Calculated properties

Formula & System & Theory & Remark & E$_{form}$ for charge state +1 [eV] & E$_{form}$ for charge state 0 [eV] & E$_{form}$ for charge state -1 [eV] & E$_{form}$ for charge state -2 [eV] \\
\hline
amorphous TiO2 & Bi on Ti's site, mean over sites, Fermi level at the valence band's top, against rhombohedral Bi and ω-Ti & DFT-r2SCAN & the same calculation in HSE06 failed its lab check; a learned potential made the glass & 6.39 & 7.85 & 8.70 & 11.63 \\